First-principles data

## PdNiZnIn intermetallic (space group F$\bar{4}$3m)
PBEsol results
D(E) averaged from about 0.2 eV below to about 0.2 eV above E$_F$: 0.467 states/eV per atom
average Fermi velocity: 7.420 10⁵ m/s

## Ir2Pt, (010) film, about 12 Å thick, with Co for the outermost Ir
PBEsol+SOC results
D(E) averaged from about 0.2 eV below to about 0.2 eV above E$_F$: 1.438 states/eV per atom
maximum site-projected spin moment: 1.617 μ_B
maximum absolute local orbital moment: 0.115 μ_B

## Sc$_6$Ir$_5$Pt intermetallic (space group Cmmm), (010) surface, 19.9 Å slab
r²SCAN results
D(E) averaged from about 0.2 eV below to about 0.2 eV above E$_F$: 0.541 states/eV per atom

## Co$_3$PtNi$_2$ intermetallic (space group I4$_1$/amd), (001) surface, 10.5 Å slab
r²SCAN results
D(E) averaged from about 0.2 eV below to about 0.2 eV above E$_F$: 0.901 states/eV per atom
maximum site-projected spin moment: 2.187 μ_B

## La$_6$PS$_5$ (space group C2/m), (010) surface, 6.2 Å slab
HSE06 results
remark: doubtful
D(E) averaged from about 0.2 eV below to about 0.2 eV above E$_F$: 0.309 states/eV per atom

## HfAuIn intermetallic (space group Cmcm), (001) surface, 6.8 Å slab
rev-vdW-DF2 results
D(E) averaged from about 0.2 eV below to about 0.2 eV above E$_F$: 0.662 states/eV per atom

## BaCaNi4Ge2 (space group P-6m2), (11-20) surface, 10.2 Å film
r2SCAN+rVV10 results
remark: doubtful
D(E) averaged from about 0.2 eV below to about 0.2 eV above E$_F$: 0.652 states/eV per atom

## BaPt2AsSb (space group P21/m), (010) surface, 9.3 Å film
r²SCAN results
remark: doubtful: the cells may differ in a second way, such as a distortion that only some of them made, so their differences needn't come from the stated change
D(E) averaged from about 0.2 eV below to about 0.2 eV above E$_F$: 0.422 states/eV per atom

## Ta$_2$W intermetallic, (001) slab, around 10 angstroms thick, outermost tantalum swapped out for titanium
HSEsol results
D(E) averaged from about 0.2 eV below to about 0.2 eV above E$_F$: 0.598 states/eV per atom

## Ga$_3$Bi intermetallic (space group P6$_3$/mmc), (0001) surface, 4.6 Å slab
r2SCAN-L results
remark: doubtful
D(E) averaged from about 0.2 eV below to about 0.2 eV above E$_F$: 0.427 states/eV per atom

## YSc2Pd4Zn (space group R-3m), (11-20) surface, 9.1 Å film
r2SCAN+SOC results
D(E) averaged from about 0.2 eV below to about 0.2 eV above E$_F$: 0.594 states/eV per atom

## Y2BiTe (space group R-3m), (11-20) surface, 10.9 Å film
AM05 results
D(E) averaged from about 0.2 eV below to about 0.2 eV above E$_F$: 0.517 states/eV per atom

## tetragonal dichromium boride
PBEsol results
D(E) averaged from about 0.2 eV below to about 0.2 eV above E$_F$: 0.863 states/eV per atom

## Ti3MoCu2 (space group P4/mmm), (101) surface, 11.8 Å film
r2SCAN+SOC results
D(E) averaged from about 0.2 eV below to about 0.2 eV above E$_F$: 1.186 states/eV per atom

## zirconium gold germanide ZrAuGe$_2$ (space group P4/nmm), (100) surface, 13.6 Å slab
r²SCAN results
D(E) averaged from about 0.2 eV below to about 0.2 eV above E$_F$: 0.533 states/eV per atom

## CoNi2Cu (space group I4/mmm)
mTASK results
D(E) averaged from about 0.2 eV below to about 0.2 eV above E$_F$: 0.796 states/eV per atom
average Fermi velocity: 3.125 10⁵ m/s
spin polarization near the Fermi level: -71.79 %
maximum site-projected spin moment: 2.212 μ_B

## TiCr$_2$ intermetallic, (10$\bar{1}$0) slab, around 8 angstroms thick, outermost chromium swapped out for iron
PBEsol results
D(E) averaged from about 0.2 eV below to about 0.2 eV above E$_F$: 1.165 states/eV per atom
spin polarization near the Fermi level: -1.71 %
maximum site-projected spin moment: 1.307 μ_B

## ScCu3Ga2 (space group P63/mmc), (10-10) surface, 7.2 Å film
HSE06 results
D(E) averaged from about 0.2 eV below to about 0.2 eV above E$_F$: 0.386 states/eV per atom

## Mo (molybdenum), (001) slab, ca. 8 Å thick
vdW-DF3-opt2 results
D(E) averaged from about 0.2 eV below to about 0.2 eV above E$_F$: 0.899 states/eV per atom

## FeCo$_5$Al$_4$ intermetallic, (110) slab, around 8 angstroms thick, outermost aluminum swapped out for zinc
PBEsol results
D(E) averaged from about 0.2 eV below to about 0.2 eV above E$_F$: 0.849 states/eV per atom
maximum site-projected spin moment: 2.857 μ_B

## Au$_4$CuGa intermetallic, (010) slab, film thickness ca. 11 Å, Miller indices {001} in the underlying tetragonal lattice, Pd substitution at the outermost Au positions
PBEsol results
remark: doubtful
D(E) averaged from about 0.2 eV below to about 0.2 eV above E$_F$: 0.509 states/eV per atom

## BaHg$_2$ intermetallic (space group Imma)
OFR2 results
D(E) averaged from about 0.2 eV below to about 0.2 eV above E$_F$: 0.719 states/eV per atom

## V4W5 (space group I4/mmm), (110) surface, 13.0 Å film
v2-sregTM results
D(E) averaged from about 0.2 eV below to about 0.2 eV above E$_F$: 0.833 states/eV per atom

## scandium indium nitride Sc$_6$In$_2$N (space group Fm$\bar{3}$m), (111) surface, 15.4 Å slab
HISS results
D(E) averaged from about 0.2 eV below to about 0.2 eV above E$_F$: 0.669 states/eV per atom

## HfPdCuIn intermetallic (space group F$\bar{4}$3m)
HSE06 results
D(E) averaged from about 0.2 eV below to about 0.2 eV above E$_F$: 0.273 states/eV per atom
average Fermi velocity: 6.270 10⁵ m/s

## SnSeTe (space group C2/m), (100) surface, 11.6 Å slab
LDA results
D(E) averaged from about 0.2 eV below to about 0.2 eV above E$_F$: 0.290 states/eV per atom

## tantalum tungsten molybdenum sulfide Ta$_2$WMo$_2$S$_{10}$ (space group Cm), ultrathin sheet, 2 layers thick
rev-vdW-DF2 results
D(E) averaged from about 0.2 eV below to about 0.2 eV above E$_F$: 0.344 states/eV per atom

## Zr5CN4 (space group Immm)
r²SCAN results
D(E) averaged from about 0.2 eV below to about 0.2 eV above E$_F$: 0.311 states/eV per atom

## Hf5TaFe4 (space group P4/mmm), (110) surface, 6.6 Å film
r²SCAN results
D(E) averaged from about 0.2 eV below to about 0.2 eV above E$_F$: 0.941 states/eV per atom
spin polarization near the Fermi level: -22.37 %
maximum site-projected spin moment: 2.346 μ_B

## Y$_2$SiSe (space group I4$_1$/amd), (110) surface, 8.1 Å slab
r²SCAN results
remark: doubtful
D(E) averaged from about 0.2 eV below to about 0.2 eV above E$_F$: 0.341 states/eV per atom

## calcium zinc platinum germanide CaZnPtGe$_2$ (space group I$\bar{4}$m2)
HSE06 results
D(E) averaged from about 0.2 eV below to about 0.2 eV above E$_F$: 0.271 states/eV per atom

## MgZnGa intermetallic (space group C2/m), (100) surface, 11.3 Å slab
PBEsol results
D(E) averaged from about 0.2 eV below to about 0.2 eV above E$_F$: 0.334 states/eV per atom